Computed values

r2SCAN run on Os4Re4Ge3Si10 (101) surface (C2/c, no. 15) (remark: may be polar) finished: surface formation energy = 2.2 J/m2
r2SCAN run on Ru2TiGe (Fm-3m), (311) surface finished: surface formation energy = 2.9 J/m2
PBEsol run on yttrium nickel boride (YNi4B) (P6/mmm, no. 191), (10-10)-oriented surface, without spin polarization finished: surface formation energy = 2.3 J/m2
r2SCAN run on SrIrO3 (Cmcm), (011) surface finished: surface formation energy = 1.3 J/m2
r2SCAN+rVV10 run on AgCuHgSnTe4 (I-4), (110) surface finished: surface formation energy = 0.5 J/m2
r2SCAN run on Zr4CN (100) surface (I41md, no. 109) finished: surface formation energy = 2.1 J/m2
r2SCAN run on Ba2Si5N8 (101) surface (Pmn21, no. 31) (remark: perhaps lowered by a distortion) finished: surface formation energy = 1.8 J/m2
r2SCAN+rVV10 run on Sn2Mg2As3P (100) surface (C2, no. 5) finished: surface formation energy = 0.9 J/m2
r2SCAN+rVV10 run on Be2SiTe4 (100) surface (I-4, no. 82) finished: surface formation energy = 0.7 J/m2
r2SCAN run on YNa4Sb3Se8 (11-20) surface (R-3m, no. 166) finished: surface formation energy = 0.4 J/m2
r2SCAN run on zinc tungsten molybdenum nitride (ZnWMoN4) (R3m, no. 160), (0001)-oriented surface (remark: may be polar) finished: surface formation energy = 1.9 J/m2
r2SCAN run on sodium copper vanadium oxide (Na2CuVO4) (Pmn21, no. 31), (120)-oriented surface finished: surface formation energy = 0.4 J/m2